First-principles data

## tetragonal ordered Zn0.5Cd0.5O (P-4m2)
DFT (r2SCAN) results
remark: doubtful: it includes the strain energy of another functional's geometry
excess enthalpy over a mechanical mixture of F-43m CdO and F-43m ZnO: 23.55 meV/atom